| formula | system | method | remark | result |
|---|---|---|---|---|
| amorphous InGaZnO₄ (a-InGaZnO₄) | O atom (bonded to 2 In, 1 Ga and 1 Zn; 3.33 Å from the defect) at interstitial H (charge -1; as a hydroxyl; nearest metals Ga at 2.6 Å, Zn at 2.6 Å, Zn at 2.8 Å, In at 2.9 Å and In at 3.1 Å) | HSE06 on r²SCAN geometries | such values missed their lab check; a learned potential made the glass; metals trap two of the electrons, and in HSE06 such forms are almost never as stable as charge +1 | oxygen-17 quadrupolar coupling C_Q 3.37 MHz |
| amorphous Ga-Zn-O with Ga:Zn = 1:5 | O atom (bonded to 4 Zn; 3.26 Å from the defect) at interstitial H (charge -1; as a hydroxyl; nearest metals Zn at 2.4 Å, Zn at 2.4 Å, Zn at 2.6 Å, Zn at 2.6 Å and Zn at 3.3 Å) | HSE06 on r²SCAN geometries | such values missed their lab check; a learned potential made the glass; it may ionize in a larger cell; metals trap two of the electrons, and in HSE06 such forms are almost never as stable as charge +1; includes a lasting rearrangement of the glass | oxygen-17 quadrupolar coupling C_Q 1.80 MHz |
| a-InGaZnO (In:Ga:Zn = 1:1:4) | O atom (bonded to 2 Ga and 1 Zn at 1.86 to 2.06 Å), quenched structure 3, no defects | LAK on r²SCAN geometries | such values missed their lab check; a learned potential made the glass | oxygen-17 quadrupolar coupling C_Q 3.88 MHz |
| amorphous In-Zn-O with In:Zn = 2:1 | O atom (bonded to 4 In; 3.12 Å from the defect) at interstitial H (charge -1; as a hydroxyl; nearest metals In at 2.5 Å, Zn at 2.6 Å, In at 2.7 Å, In at 2.9 Å and In at 2.9 Å) | LAK on r²SCAN geometries | such values missed their lab check; a learned potential made the glass; it may ionize in a larger cell; metals trap two of the electrons, and in HSE06 such forms are almost never as stable as charge +1; includes a lasting rearrangement of the glass | oxygen-17 quadrupolar coupling C_Q 2.15 MHz |
| amorphous Ga₂O₃ (a-Ga₂O₃) | O atom (bonded to 3 Ga; 3.91 Å from the defect) at an O vacancy (charge 0; the missing O was bonded to 4 Ga; nearest metals Ga at 1.5 Å, Ga at 1.8 Å, Ga at 2.3 Å, Ga at 2.3 Å and Ga at 3.4 Å) | r²SCAN | such values missed their lab check; a learned potential made the glass | oxygen-17 quadrupolar coupling C_Q 5.95 MHz; quadrupolar asymmetry parameter η_Q 0.43 |
| amorphous Ga-Zn oxide (Ga:Zn = 1:1) | O atom (bonded to 4 Zn at 1.90 to 2.01 Å), defect-free, quenched sample 1 | r²SCAN with semicore states | such values missed their lab check; a learned potential made the glass | oxygen-17 quadrupolar coupling C_Q -1.42 MHz |
| a-InGaZnO (In:Ga:Zn = 1:2:1) | O atom (bonded to 1 In and 2 Ga; 2.73 Å from the defect) at an O vacancy holding one H (charge +1; as H on metal; the missing O was bonded to 1 In and 2 Ga; nearest metals Ga at 1.8 Å, In at 1.9 Å, Ga at 2.2 Å, Ga at 3.6 Å and Ga at 3.7 Å) | r²SCAN | such values missed their lab check; a learned potential made the glass; includes a lasting rearrangement of the glass | oxygen-17 quadrupolar coupling C_Q 4.93 MHz; quadrupolar asymmetry parameter η_Q 0.37 |
| a-InGaZnO (In:Ga:Zn = 1:1:2) | O atom (bonded to 1 In, 2 Ga and 1 Zn; 3.08 Å from the defect) at an O vacancy holding one H (charge +1; as H on metal; the missing O was bonded to 1 In and 2 Zn; nearest metals Zn at 1.8 Å, In at 2.0 Å, Zn at 2.8 Å, Zn at 2.9 Å and Zn at 3.0 Å) | HSE06 on r²SCAN geometries | such values missed their lab check; a learned potential made the glass | oxygen-17 quadrupolar coupling C_Q 3.55 MHz |
| amorphous Ga-Zn oxide (Ga:Zn = 2:1) | O atom (bonded to 1 Ga and 2 Zn; 3.15 Å from the defect) at interstitial H (charge -1; as H on metal; nearest metals Zn at 1.6 Å, Zn at 1.7 Å, Zn at 2.4 Å, Zn at 2.8 Å and Ga at 3.5 Å) | r²SCAN | such values missed their lab check; a learned potential made the glass; usually not the lowest form at this charge; includes a lasting rearrangement of the glass | oxygen-17 quadrupolar coupling C_Q 5.69 MHz; quadrupolar asymmetry parameter η_Q 0.12 |
| a-InGaZnO (In:Ga:Zn = 2:1:1) | O atom (bonded to 3 In and 1 Ga; 2.94 Å from the defect) at an O vacancy (charge 0; the missing O was bonded to 2 In and 1 Ga; nearest metals In at 1.6 Å, In at 1.8 Å, In at 2.7 Å, Ga at 2.8 Å and Ga at 3.4 Å) | r²SCAN | such values missed their lab check; a learned potential made the glass | oxygen-17 quadrupolar coupling C_Q 3.94 MHz; quadrupolar asymmetry parameter η_Q 0.18 |
| a-InGaZnO (In:Ga:Zn = 3:1:2) | O atom (bonded to 1 In, 1 Ga and 1 Zn; 3.79 Å from the defect) at an O vacancy (charge 0; the missing O was bonded to 1 In and 3 Zn; nearest metals In at 1.7 Å, Zn at 2.0 Å, Zn at 2.3 Å, Zn at 2.5 Å and Zn at 3.4 Å) | LAK on r²SCAN geometries | such values missed their lab check; a learned potential made the glass; it may ionize in a larger cell | oxygen-17 quadrupolar coupling C_Q 4.62 MHz |
| a-InGaZnO (In:Ga:Zn = 4:1:1) | O atom (bonded to 3 In and 1 Ga; 2.71 Å from the defect) at an O vacancy holding two H (charge +2; as one H on metal and a hydroxyl; the missing O was bonded to 2 In, 1 Ga and 1 Zn; nearest metals In at 1.6 Å, Ga at 2.4 Å, In at 2.5 Å, Zn at 2.8 Å and In at 3.7 Å) | HSE06 on r²SCAN geometries | such values missed their lab check; a learned potential made the glass | oxygen-17 quadrupolar coupling C_Q 2.64 MHz |
| a-InGaZnO (In:Ga:Zn = 2:2:1) | O atom (bonded to 2 In and 1 Ga at 1.86 to 2.10 Å), quenched structure 6, no defects | r²SCAN with semicore states | such values missed their lab check; a learned potential made the glass | oxygen-17 quadrupolar coupling C_Q 4.87 MHz |
| a-InGaZnO (In:Ga:Zn = 1:3:6) | O atom (bonded to 1 In, 1 Ga and 1 Zn; to 1 In, 1 Ga and 2 Zn without the defect; 2.74 Å from the defect) at interstitial H (charge -1; as a hydroxyl; nearest metals Ga at 2.3 Å, Zn at 2.4 Å, Zn at 2.7 Å, Zn at 2.8 Å and In at 3.0 Å) | r²SCAN | such values missed their lab check; a learned potential made the glass; metals trap two of the electrons, and in HSE06 such forms are almost never as stable as charge +1; the sign means little, as η is near 1 | oxygen-17 quadrupolar coupling C_Q 3.37 MHz; quadrupolar asymmetry parameter η_Q 0.91 |
| a-InGaZnO (In:Ga:Zn = 4:2:3) | O atom (bonded to 2 In and 2 Zn at 1.95 to 2.19 Å), quenched structure 1, no defects | HSE06 on r²SCAN geometries | such values missed their lab check; a learned potential made the glass | oxygen-17 quadrupolar coupling C_Q -2.35 MHz |
| a-InGaZnO (In:Ga:Zn = 2:1:2) | O atom (bonded to 3 In and 1 Ga; 3.46 Å from the defect) at interstitial H (charge +1; as a hydroxyl; nearest metals In at 2.6 Å, In at 2.7 Å, Zn at 2.7 Å, Zn at 2.8 Å and Zn at 3.0 Å) | HSE06 on r²SCAN geometries | such values missed their lab check; a learned potential made the glass; the sign means little, as η is near 1 | oxygen-17 quadrupolar coupling C_Q 1.96 MHz |
| a-InGaZnO (In:Ga:Zn = 1:3:2) | O atom (bonded to 1 In, 2 Ga and 1 Zn at 1.93 to 2.16 Å), quenched structure 7, no defects | LAK on r²SCAN geometries | such values missed their lab check; a learned potential made the glass | oxygen-17 quadrupolar coupling C_Q -2.05 MHz |
| amorphous In-Ga-O with In:Ga = 1:1 | O atom (bonded to 2 In and 1 Ga; 2.68 Å from the defect) at an O vacancy holding one H (charge -1; as H on metal; the missing O was bonded to 2 In and 1 Ga; nearest metals Ga at 1.7 Å, In at 2.3 Å, In at 2.4 Å, Ga at 3.1 Å and In at 3.2 Å) | LAK on r²SCAN geometries | such values missed their lab check; a learned potential made the glass; metals trap two of the electrons, and in HSE06 such forms are almost never as stable as charge +1 | oxygen-17 quadrupolar coupling C_Q 4.69 MHz |